Calculated properties

Within PBEsol ΔSCF on r²SCAN+rVV10 geometries, a Sn atom (in C6H18N3Sn; bonded to 3 N, and to N of the surface) of the adsorbed product of the step N-H* + Sn(NMe2)4 → N-Sn(NMe2)3* + HNMe2 on α-cristobalite-type SiO$_{2}$(101) with a surface NH$_{2}$ concentration of 4.9 × 10¹⁸ m⁻² (surface coverage 0.61 nm⁻²) (remark: not checked against measurements; one of several forms of this termination; the surface is metastable, as it has a lower form; the product may have lower forms) is found to have a core-level Sn 3d5/2 binding-energy shift relative to Sn bonded to 4 N in gaseous Sn(NMe2)4 of -0.77 eV.
Within PBEsol, Au diffusion along the coincidence interface of Cu(111) with Si-terminated 3C-SiC(111) (matched at 13:9 surface cells, rotated by 13.9°, SiC strained by -1.4% and -1.4%) (remark: the same calculation in r2SCAN missed its lab check; an idealized interface) is found to have a total activation energy for diffusion along [$\bar{1}$01] of 1.94 eV, a total activation energy for diffusion along [1$\bar{2}$1] of 1.94 eV, an activation energy in the easiest direction minus the bulk value of 0.01 eV and a lowest grain-boundary diffusion activation energy relative to bulk, including the segregation energy of -0.32 eV.